{"formula": "MgCu2SiS3Se", "sg": "Cm", "xc": "MS0", "directionally averaged hole effective mass (harmonic mean) [m₀]": 0.737}
{"formula": "Sr3CaCl8", "sg": "Pm-3m", "xc": "PBEsol", "directionally averaged hole effective mass (harmonic mean) [m₀]": 0.982, "Voigt–Reuss–Hill shear modulus [GPa]": 14.20, "aggregate Young's modulus Y (VRH) [GPa]": 38.03, "maximum phonon frequency at Γ (simulation cell) [cm^-1]": 214.8, "alloy formation enthalpy from the Fm-3m parent compounds SrCl2 and CaCl2 [meV/atom]": 4.862, "Voigt-Reuss-Hill Poisson ratio ν_VRH": 0.340}